Computed values

With r²SCAN, we obtain for Tl5Au2Tc [P-1] a magnetic moment per atom of 0.00 μB per atom.
Calculations on Zn6SbAs3 [Ia-3] with HSE06+D3 yield a volume per atom of 20.9 Å^3/atom.
With r²SCAN, we obtain for Fe4LiN4 [I4/m] a magnetic moment per atom of 0.00 μB per atom.
Calculations on Mn4Fe3Ga2 [P-1] with r²SCAN yield a volume per atom of 13.4 Å^3/atom.